First-principles data

compound & symmetry & case & measured & method & result \\
\hline
Fe2SeS & No. 99 & transition: Néel & - & r2SCAN linear response & Weiss temperature from linear-response exchange parameters -1262 K; spin-wave bandwidth (linear response) 266 meV; magnon velocity from linear response 98.9 km s⁻¹ \\
Sr3Mn2O7 & No. 139 & - & - & r2SCAN linear response & Weiss temperature from linear-response exchange parameters -379 K \\
rhombohedral La2NiMnO6 & - & transition: Curie & La2NiMnO6 (double perovskite): Curie-Weiss temperature 274 K (ceramic, Curie-Weiss fit) & PBE+U linear response & Weiss temperature from linear-response exchange parameters 392 K; spin-wave bandwidth (linear response) 223 meV; magnon stiffness (linear response) 191 meV Å² \\
α′-NaV2O5 & - & - & - & r2SCAN linear response & Weiss temperature from linear-response exchange parameters 199 K; mean-field T_N from linear-response exchange constants 284 K \\
Mn2Fe2Se5 & No. 5 & transition: Néel & - & r2SCAN linear response & Weiss temperature from linear-response exchange parameters -1290 K \\
Mn2Th4As3N4 & No. 139 & transition: Néel & - & PBE linear response & Weiss temperature from linear-response exchange parameters -481 K; spin-wave bandwidth (linear response) 138 meV \\
HgAl2CrF8 & Cmmm & transition: Néel & - & r2SCAN linear response & Weiss temperature from linear-response exchange parameters -337 K; spin-wave bandwidth (linear response) 56 meV; magnon velocity from linear response 46.5 km s⁻¹ \\
Li3CrH2O2 & I4/mmm & transition: Néel & - & PBE+U linear response & Weiss temperature from linear-response exchange parameters -505 K; spin-wave bandwidth (linear response) 86 meV; magnon velocity from linear response 36.7 km s⁻¹ \\